Q: What does r2SCAN meta-GGA give for MgZrHg (space group P4/nmm)?
A: The E_form is -0.19 eV atom⁻¹.

Task: estimate the GW (G₀W₀@HSE06) result for BaSrMg4O6 (space group C2/m).
Answer: calculated minimum direct band gap 4.722 eV

Q: What does LAK give for CaLiBi (space group P4/nmm) (remark: doubtful: it includes the strain energy of another functional's geometry)?
A: The E_form is -0.73 eV atom⁻¹.

Q: What does rev-vdW-DF2 give for HfTaSnTe6 (space group P3m1) (uniaxially strained by +2% along [11-20])?
A: The volume is 29.9 A^3/atom.

Task: estimate the HSE06 hybrid DFT result for Re3Ir (space group Pm-3m).
Answer: volume 14.2 A^3/atom

Task: estimate the HSE06 hybrid DFT result for VPd5Te (space group P4/mmm).
Answer: calculated energy gap 0.00 eV

Task: estimate the sX-LDA result for scandium disilicide (space group Fm-3m).
Answer: calculated energy gap 0.00 eV

Task: estimate the HSE06+D3 result for WMo2Se6 (space group P-6m2).
Answer: me* 0.53 mₑ

Task: estimate the r2SCAN meta-GGA result for Rh4AuPb3 (space group P4/mmm).
Answer: ρ 14.33 g cm⁻³, mean distance to the closest neighbouring atom 2.854 Å, a-axis lattice constant 4.487 Å, unit-cell parameter c 7.079 Å and average Pb-site bond length (8 nearest neighbors) 2.860 Å

Task: estimate the DFT (PBEsol) result for MoIrAu (space group P21/m) (at the lattice parameters of MoIrNi).
Answer: average DOS within approximately ±0.2 eV of the Fermi level 0.553 states/eV per atom, arithmetic mean of the Voigt and Reuss shear moduli 188.2 GPa, isotropic Young's modulus in the Voigt–Reuss–Hill (VRH) scheme 505.9 GPa, ν_VRH 0.344, longitudinal wave velocity of the polycrystalline aggregate 6.237 km/s and transverse wave speed cT in a polycrystalline solid 3.044 km/s

Task: estimate the HSE06 hybrid DFT result for Ba2Pd3P3 (space group Immm).
Answer: volume 20.6 A^3/atom

Task: estimate the DFT (PBEsol) result for Fe2Ni (space group Immm) (+2% biaxial strain in the (010) plane, other dimensions held).
Answer: mean distance to the closest neighbouring atom 2.496 Å, distance from nickel to the closest atom in its first coordination shell 2.496 Å and maximum distance from Ni to its first-shell neighbors 2.665 Å

Q: What does HSE06 hybrid DFT give for K2SiAsP (space group Ima2)?
A: The a-axis lattice constant is 6.231 Å, the lattice constant b is 13.16 Å, the unit-cell parameter c is 6.977 Å, the ρ is 2.463 g cm⁻³, the mean distance to the closest neighbouring atom is 2.725 Å and the distance from arsenic to the closest atom in its first coordination shell is 2.372 Å.

Task: estimate the DFT (PBEsol) result for FeNi2B (space group Pnma) (+1.5% equibiaxial strain in (001), other strain components zero).
Answer: total magnetic moment per atom 0.70 μ_B/atom

Task: estimate the MACE-MPA-0+D3(BJ) (machine-learned potential) result for YScGe2O7 (space group C2).
Answer: bulk elastic modulus 131 GPa

Q: What does r2SCAN meta-GGA give for ScCa2TaO6 (space group P4/mmm) (remark: doubtful)?
A: The me* is 0.45 mₑ.

Task: estimate the MS1 result for TlYbF3 (space group Pm-3m) (remark: 4f levels left out).
Answer: median energy of optical excitations 8.175 eV

Task: estimate the DFT (PBEsol) result for Ba2NiPtO6 (space group P3m1).
Answer: stiffness matrix element C33 179.5 GPa, stiffness matrix element C44 4.28 GPa and ν_VRH 0.361

Q: What does DFT (PBEsol) give for Ga2Al2B3N7 (space group Imm2)?
A: The volume is 8.5 A^3/atom.

Task: estimate the EV93 result for PtZr2S3Se3 (space group R3) (remark: doubtful).
Answer: me* 1.24 mₑ

Q: What does HSE06 hybrid DFT give for CdInSbSe (space group R3m)?
A: The calculated minimum direct band gap is 0.465 eV.

Q: What does r2SCAN+SOC give for L12 FePd3 (moments aligned ferromagnetically)?
A: The calculated energy gap is 0.00 eV.
In experiments on FePd3 (Pm-3m), the band gap is 0 eV (a metal, no gap).

Task: estimate the DFT (PBEsol) result for layered perovskite K2SrTa2O7.
Answer: calculated minimum direct band gap 2.444 eV

Q: What does EAM (force field) give for Pt3Co5Pd2 (space group P3m1)?
A: The lowest optical-branch frequency at the BZ center (negative for an imaginary mode) is 28.76 1/cm.